Calculated properties

Sr2PaO4 [Pbam] by r2SCAN => magnitude of ms(Pa) with SOC 0.59 μB
orthorhombic AgNiSnS4 (silver nickel tin sulfide) [Imma] by r2SCAN => magnitude of ms(Ni) with SOC 0.93 μB, net spin magnetic moment including spin–orbit interaction 1.00 μB per formula unit
Bi2MnF11 [C2/c] by r2SCAN+U => magnitude of ms(Mn) with SOC 2.43 μB, net spin magnetic moment including spin–orbit interaction 3.01 μB per formula unit
Rb3UI2Br6 [C2/m] by r2SCAN+U => magnitude of ms(U) with SOC 1.22 μB, net spin magnetic moment including spin–orbit interaction 0.94 μB per formula unit
Li8ReO6 [R-3] by r2SCAN => magnitude of ms(Re) with SOC 1.47 μB
hexagonal intermetallic FeNi6Sn [P-6m2] by r2SCAN => magnitude of ms(Fe) with SOC 3.29 μB, magnitude of ms(Ni) with SOC 0.55 μB, net spin magnetic moment including spin–orbit interaction 6.14 μB per formula unit
monoclinic Li2CePaSe4 (lithium cerium protactinium selenide) [P2/m] by r2SCAN => magnitude of ms(Ce) with SOC 1.10 μB, magnitude of ms(Pa) with SOC 1.21 μB, net spin magnetic moment including spin–orbit interaction 2.87 μB per formula unit
orthorhombic intermetallic Co3Pt [Pmmm] by r2SCAN => magnitude of ms(Pt) with SOC 0.36 μB, net spin magnetic moment including spin–orbit interaction 6.21 μB per formula unit
triclinic CsCd2MnI8 (cesium cadmium manganese iodide) [P-1] by r2SCAN+U+rVV10 => magnitude of ms(Mn) with SOC 4.33 μB, net spin magnetic moment including spin–orbit interaction 4.08 μB per formula unit
tetragonal Ti2Ir5AlB2 (titanium iridium aluminum boride) [P4/mbm] by r2SCAN => magnitude of ms(Ti) with SOC 0.35 μB
monoclinic intermetallic Fe2Pd6Au [C2/m] by r2SCAN => magnitude of ms(Fe) with SOC 3.53 μB, magnitude of ms(Pd) with SOC 0.26 μB, net spin magnetic moment including spin–orbit interaction 8.41 μB per formula unit
orthorhombic PuSI [Pmmn] by r2SCAN+rVV10 => magnitude of ms(Pu) with SOC 4.57 μB, net spin magnetic moment including spin–orbit interaction 4.86 μB per formula unit
Rb2NpO4 [I4/mmm] by r2SCAN => magnitude of ms(Np) with SOC 0.89 μB
Cr2UTcO8 [Cmmm] by r2SCAN+U => magnitude of ms(Cr) with SOC 2.41 μB, magnitude of ms(Tc) with SOC 0.65 μB
monoclinic MnSnF4 (manganese tin fluoride) [C2] by r2SCAN+U+rVV10 => magnitude of ms(Mn) with SOC 4.22 μB
tetragonal NpPd2Ge2 (neptunium palladium germanide) [I4/mmm] by r2SCAN => magnitude of ms(Np) with SOC 3.67 μB
VMoPt14 [P4/mmm] by r2SCAN => magnitude of ms(V) with SOC 1.44 μB
Cs2CeTa2O7 [C2/m] by r2SCAN+U => magnitude of ms(Ce) with SOC 1.10 μB, net spin magnetic moment including spin–orbit interaction 1.21 μB per formula unit
LaTe [P63/mmc] by r2SCAN+rVV10 => magnitude of ms(La) with SOC 0.20 μB
rhombohedral intermetallic Zr2Co3Ir [R-3m] by r2SCAN => magnitude of ms(Zr) with SOC 0.22 μB, magnitude of ms(Co) with SOC 1.65 μB, net spin magnetic moment including spin–orbit interaction 3.87 μB per formula unit
orthorhombic RaV2O5 (radium vanadium oxide) [Pmmn] by r2SCAN+U => magnitude of ms(V) with SOC 0.71 μB
orthorhombic intermetallic Ti6Mn5Au [Immm] by r2SCAN => magnitude of ms(Ti) with SOC 0.93 μB, net spin magnetic moment including spin–orbit interaction 6.07 μB per formula unit
tetragonal Ti2FeCoIr2In2 [P-4m2] by r2SCAN => magnitude of ms(Fe) with SOC 2.56 μB, magnitude of ms(Co) with SOC 1.59 μB
tetragonal Cs2NpBr2Cl4 [I4/mmm] by r2SCAN+rVV10 => magnitude of ms(Np) with SOC 2.73 μB, net spin magnetic moment including spin–orbit interaction 2.88 μB per formula unit